Simulation summary

| compound | system | theory | Stokes shift of Bi³⁺ [eV] |
|---|---|---|---|
| double perovskite cesium sodium scandium chloride | ion: Bi3+ | r²SCAN with spin-orbit coupling, ΔSCF | 0.15 |